crystal, space group, functional, formation energy [eV/atom]
Cs₄CaCdO₄, "P2₁2₁2, orthorhombic", r2SCAN, -1.55